When ordered In0.8Al0.2P0.2As0.8 (space group Imm2) is calculated with optPBE-vdW, the formation energy is -0.28 eV/atom.
When C2GaSnV4 (space group P-6m2) is calculated with LDA, the formation energy is -0.50 eV/atom.
When rutile SnO2 (space group P42/mnm) (+0.8% uniaxial strain along [110]) is calculated with HISS (remark: without LO-TO splitting), the highest zone-center phonon is 808 cm-1. Experimentally, unstrained SnO2 (rutile, P42/mnm) has a highest zone-centre phonon of 777 cm⁻¹ (single crystal, B2g mode).
When Ag5Pt3 (space group R-3m) is calculated with EAM (force field), the shear modulus (Hill average) is 52.04 GPa, the Young's modulus (Hill average) is 141.8 GPa, the elastic constant C11 is 277.1 GPa, the elastic constant C12 is 148.3 GPa, the elastic constant C13 is 121.3 GPa and the elastic constant C33 is 224.3 GPa.
When CaO2 (space group Pna21) ((001) in-plane biaxial strain of -1%) is calculated with r²SCAN, the static dielectric constant is 8.7.
We ran MACE-MPA-0 (machine-learned potential) on ordered BaCa4Zn0.5Cd0.5 (space group I4/mmm) and found that its formation energy is -0.08 eV/atom.
When ordered CuIn0.5Ga0.5Se0.5Te1.5 (space group P1) (at 6 gigapascals) is calculated with HSE06, the volume is 25.2 Å³/atom.
When NbPdRh2 (space group P4/mmm) is calculated with PBEsol, the elastic Debye temperature is 460.7 K.
We ran rVV10 on F2O6P2Ti (space group P-3m1) (remark: without LO-TO splitting) and found that its highest zone-center phonon is 1110 cm-1.
When Mg3ZrPt4 (space group Im-3m) is calculated with PBEsol (remark: without LO-TO splitting), the highest zone-center phonon is 298 cm-1.
We ran MS0 on BIn3P4 (space group P-4m2) and found that its hole mass (harmonic mean over directions) is 0.210 m_e.
When MoNbSi4 (space group C2/m) (at 3 gigapascals) is calculated with AM05, the density of states within about 0.2 eV of the Fermi level is 0.280 states/eV per atom.
We ran PET-OMAD-S (machine-learned potential) on CHf2Si (space group P63/mmc) and found that its lowest optical phonon at the zone centre (negative if imaginary) is 63.96 cm⁻¹.
We ran HISS on PdRuTi4 (space group P4/mmm) and found that its shear modulus (Hill average) is 95.32 GPa, its Young's modulus (Hill average) is 242.5 GPa, its elastic constant C11 is 341.3 GPa, its elastic constant C12 is 97.96 GPa, its elastic constant C13 is 118.2 GPa and its elastic constant C33 is 253.0 GPa.
When Sc2InYN4 (space group R-3m) is calculated with LDA, the volume is 12.0 Å³/atom.
We ran LDA on Ga3Mg2Ru (space group R-3m) (-3% biaxial strain parallel to (0001), zero out-of-plane strain) and found that its density of states within about 0.2 eV of the Fermi level is 0.362 states/eV per atom.
We ran PET-OMat-S (machine-learned potential) on WTiCN (space group R3m) (at 7.5 GPa) and found that its lowest optical phonon at the zone centre (negative if imaginary) is 167.8 cm⁻¹.
When ordered W0.75Mo0.25N (space group P-6m2) is calculated with HISS+SOC, the calculated band gap is 0.00 eV.
We ran mBEEF on ordered RbKSe0.5S0.5 (space group Pmn21) and found that its hole mass (harmonic mean over directions) is 2.040 m_e and its energy of mixing from RbKS and RbKSe in the Pnma structure is 3.040 meV/atom.
We ran PET-OMAD-S (machine-learned potential) on BiTaTi2 (space group P4/mmm) and found that its shear modulus (Hill average) is 39.61 GPa, its Young's modulus (Hill average) is 106.4 GPa, its elastic constant C11 is 155.1 GPa, its elastic constant C12 is 111.0 GPa, its elastic constant C13 is 79.98 GPa and its elastic constant C33 is 167.9 GPa.
We ran r²SCAN on CaZnF5 (space group C2/c) (on the lattice of SrZnF5) and found that its density of states within about 0.4 eV of the Fermi level is 0.781 states/eV per atom.
We ran HSE12 on Zr2Fe2Al (space group Immm) (-3% uniaxial strain along [100]) and found that its volume is 15.8 Å³/atom.
We ran r²SCAN on GeMgN2 (space group Cm) and found that its lowest optical phonon at the zone centre (negative if imaginary) is 147.8 cm⁻¹, its mean electronic relative permittivity is 4.871 and its long-wavelength refractive index (mean over directions) is 2.207.
We ran SCAN on B2 FeV (remark: doubtful) and found that its density of states within about 0.4 eV of the Fermi level is 0.910 states/eV per atom, its spin polarisation near the Fermi level is 9.70 % and its largest spin moment on one atom is 2.436 μB. Measurements on it find an ordered moment of 1.14 μB (CsCl type, ordered, for Fe, approximate, derived from sublattice moments of 80% ordered sample).